DFT results

Crystal  Space group  System  Method  Result
InAg₄Sr  F-43m, No. 216  in the SrPt₄In lattice  DFT (PBEsol)  density of states within about 0.2 eV of the Fermi level 0.455 states/eV per atom; Drude plasma energy (mean over directions) 4.912 eV; resistivity times mean free path, ρλ (mean over directions) 13.21 10⁻¹⁶ Ω m²
TiTaN  P4/nmm, No. 129  -  TPSS  density of states within about 0.2 eV of the Fermi level 0.944 states/eV per atom
MgAl2Te4  I422  -  TPSS  density of states within about 0.2 eV of the Fermi level 0.065 states/eV per atom
ZnAu₂AlBa  I-4m2, No. 119  -  HSE06 hybrid DFT  density of states within about 0.2 eV of the Fermi level 0.429 states/eV per atom
GaScAg  P6₃/mmc, No. 194  -  r2SCAN meta-GGA  density of states within about 0.2 eV of the Fermi level 0.606 states/eV per atom
GaPt₂CaSr  Imm2, No. 44  -  r2SCAN meta-GGA  density of states within about 0.2 eV of the Fermi level 0.365 states/eV per atom
AlGaNiCu  P4mm, No. 99  -  r2SCAN meta-GGA  density of states within about 0.2 eV of the Fermi level 0.222 states/eV per atom; mean Fermi velocity 9.194 10⁵ m/s; Drude plasma energy (mean over directions) 6.904 eV; Drude plasma energy (in the basal plane) 7.217 eV; Drude plasma energy (along c) 6.231 eV; resistivity times mean free path, ρλ (mean over directions) 10.47 10⁻¹⁶ Ω m²
Cu₃O  P-31m, No. 162  -  r2SCAN-L  density of states within about 0.2 eV of the Fermi level 0.227 states/eV per atom
Ni₅Sc  F-43m, No. 216  (111) biaxial strain, ε = +0.8%  rSCAN  density of states within about 0.2 eV of the Fermi level 1.340 states/eV per atom
Al₄Cu₂CoIr  Cmm2, No. 35  -  r2SCAN+SOC  density of states within about 0.2 eV of the Fermi level 0.088 states/eV per atom
L10 VIr  P4/mmm  +5.4% shear strain between [110] and [001]  DFT-LDA  density of states within about 0.2 eV of the Fermi level 1.110 states/eV per atom; mean Fermi velocity 4.336 10⁵ m/s
WC-type ZrTe  -  -  r2SCAN meta-GGA  density of states within about 0.2 eV of the Fermi level 0.155 states/eV per atom; mean Fermi velocity 3.159 10⁵ m/s
Ba3LaO4  C2/m  -  r2SCAN meta-GGA  density of states within about 0.2 eV of the Fermi level 0.224 states/eV per atom
TaBSe  R-3m, No. 166  -  BEEF-vdW  density of states within about 0.2 eV of the Fermi level 0.203 states/eV per atom
PbGe₃Si  Imm2, No. 44  +1.5% strain applied along the [010] axis  mBEEF  density of states within about 0.2 eV of the Fermi level 0.062 states/eV per atom
Al₃PtWTi  Amm2, No. 38  -3% strain along [010], no Poisson relaxation  r2SCAN+SOC  density of states within about 0.2 eV of the Fermi level 0.272 states/eV per atom; energy relative to the unstrained cell 10.90 meV/atom; uniaxial stress, positive in tension -8.078 GPa